Simulation summary

Compound, Case, Theory, Remark, Result
pristine In–O bond near the a-SiO2/a-InGaZnO4 interface (structural model 2), "0.4 Å into the amorphous SiO2 from interface 1, total charge 0, reaction: among the atoms of In-O + HCl, a step that breaks In-O, In-O and In-O and forms In-O, In-O, In-Cl and Zn-O", DFT (r2SCAN), one path at one site in one model; a more direct path may be much lower; an end point may not be fully relaxed; may include a change elsewhere in the stack; not checked against measurements, energy of the transition state with respect to the neutral site plus free HCl 1.37 eV
anatase TiO2 co-doped with 1 Pb and 2 Ta on Ti sites per 8 formula units, "lowest-energy config. found, stress σ = 0, s.g. P2", DFT-PBEsol, not checked against measurements, calculated bandgap 1.54 eV